DFT results

compound & space group & system & method & remark & calculated band gap [eV] \\
\hline
BiSbSeTe$_2$ & R3m, no. 160 & P = 1.5 GPa & HSE06@PBE & doubtful: the gap is so narrow that the bands may be crossed or inverted & 0.03 \\